DFT results

MoSc2Sr3O9 (space group C2/m) by HSE06 → theoretical electronic band gap 3.15 eV
FeAuTe4 (space group C2/m) by HSE06 → theoretical electronic band gap 0.00 eV
Al2PbSiO6 (space group C2/c) by HSE06 → theoretical electronic band gap 5.24 eV
Ta2Ca2O6F (space group Fd-3m) by r2SCAN → theoretical electronic band gap 0.00 eV
CsY2Ag3S5 (space group Cmcm) by HSE06 → theoretical electronic band gap 2.59 eV
MnLiFr2O4 (space group Cmc21) by r²SCAN+U → theoretical electronic band gap 2.19 eV
BeTlKBr4 (space group P21/m) by HSE06 → theoretical electronic band gap 5.16 eV
SnPtRhSc (space group I-4m2) by HSE06 → theoretical electronic band gap 0.00 eV